Computed values

## Ga3AlP4 [I-42m]
r2SCAN meta-GGA results
density: 3.67 g/cm³
energy above competing phases: 3 meV/atom
cohesive energy: 3.78 eV/atom

## ThOs2SiC [Cmcm]
r2SCAN meta-GGA results
density: 13.59 g/cm³
energy above competing phases: -52 meV/atom
cohesive energy: 7.48 eV/atom
states at Fermi level: 0.34 per eV per atom

## Tl2SnTeSe4 [I4/mcm], gap: HSE06, wavelength: 589, thickness: 500
r2SCAN with spin-orbit coupling, by independent particles and with the shift to HSE06's gap, where absorption reaches 1 per μm results
photon energy at which absorption reaches 1 per μm with spin-orbit coupling: 0.70 eV

## Y2Fe2Ni15 [R-3m]
r2SCAN, from the optical spectrum results
plasma energy of the free electrons: 3.28 eV

## Y2Rh9B6 [P6/mmm]
r2SCAN meta-GGA results
volume: 13.5 Å³/atom

## Na2Zn2Al [Immm]
r2SCAN, with independent particles results
film's extinction coefficient k at 193 nm: 1.52
film's refractive index n at 193 nm: 0.43

## Cs2Sn2O3 [Pnma]
strained cells' levels (r2SCAN, without spin-orbit coupling) results
electrons' deformation potential: 1.2 eV

## Ba8PdAu4 [R-3m]
r2SCAN meta-GGA results
formation energy: -0.59 eV/atom

## CdAlSbSe [Pmn2_1], temperature: 300
r2SCAN+rVV10 results
lattice thermal conductivity in its best direction at 300 K by the Boltzmann equation in r2SCAN: 7.67 W/(m K)
mean lattice thermal conductivity with one isotope of each element at 300 K by the Boltzmann equation in r2SCAN: 6.28 W/(m K)
share of the heat-carrying phonons' scattering that is by four-phonon collisions at 300 K by the Boltzmann equation in r2SCAN: 17.0 %
free path beyond which half of the heat is carried at 300 K by the Boltzmann equation in r2SCAN: 168.1 nm
lattice thermal conductivity along a at 300 K by the Boltzmann equation in r2SCAN: 7.67 W/(m K)
lattice thermal conductivity along b at 300 K by the Boltzmann equation in r2SCAN: 4.78 W/(m K)

## B2 ScIr [Pm-3m]
revTPSS results
magnetic moment: 0.00 μB/atom

## ScInO3 [P6_3cm]
perturbation theory (r2SCAN) results
electronic permittivity, as AMSET was given it: 4.4

## Sc2BiSb [R-3m]
r2SCAN meta-GGA results
bulk modulus: 67 GPa

## Y4Cu2Cd3 [P2/m]
r2SCAN meta-GGA results
phonon-limited resistivity at 300 K along the best direction in r2SCAN, with any correction for spin-orbit coupling: 36.63 μΩ cm

## garnet-type Sr3La2Ge3O12
r2SCAN meta-GGA results
magnetic moment: 0.00 μB/atom

## Sc2GeS [I41/amd]
r2SCAN meta-GGA results
formation energy: -1.54 eV/atom

## HgOsO4 [P2/c]
HSE06 hybrid DFT results
computed least direct gap: 1.07 eV